Calculated properties

At the PBE level, a Ga-for-Mg substitution (Ga_Mg) (site 2 of 2) in rhombohedral Mg2GeSiO6 (R3) (1 in 8) shows a total magnetic moment per cell of 0.926 Bohr magnetons and a largest single-site spin moment (m_max) of 0.379 Bohr magnetons.
At the PBE level, trigonal Al6Co2CuIr3 (P-3m1) shows an a-axis lattice constant of 4.192 Å, a cell parameter along the c axis of 10.32 Å, a D_calc of 9.729 g cm⁻³, an average nearest-neighbor distance ⟨d_NN⟩ of 2.548 Å and a min. internuclear distance of 2.532 Å.
According to PBE+D3(BJ), an As-for-S substitution (As_S) (site 2 of 2) in rhombohedral Zr3S2Se4 (R3) (1 in 8) has an a-axis lattice constant of 6.397 Å, a cell parameter along the c axis of 17.81 Å, an average distance from the dopant site to its 3 nearest neighbors of 2.651 Å and a change in cell volume per atom of -0.822 %.
According to PBEsol, monoclinic CdMg2C3N6 (C2/m) has an electron band mass of 1.05 m_0.